Computed values

| Formula | Case | Functional | Remark | Em of the easiest single hop [eV] |
|---|---|---|---|---|
| Hf interstitial in a-Cu50Zr50 | starting positions at the largest voids, after relaxation, mean over sites | RPBE on r²SCAN geometries | the same calculation in r2SCAN missed its lab check; a learned potential made the glass; other atoms move most in some hops; single hops understate the barrier to diffusion | 0.96 |
| Sb interstitial in a-NbN | starting positions at the largest voids, after relaxation, mean over sites | PBEsol on r²SCAN geometries | the same calculation in r2SCAN missed its lab check; a learned potential made the glass; other atoms move most in some hops; the glass settled further at some sites; single hops understate the barrier to diffusion | 2.33 |